DFT results

crystal & symmetry & system & method & remark & energy relative to the Pmm2 order with 17% unlike pairs [meV/atom] \\
\hline
TaNbN2 & Pmm2 & Pmm2 ordering, 50% unlike pairs & r²SCAN & doubtful: it includes the strain energy of another functional's geometry & -2.673 \\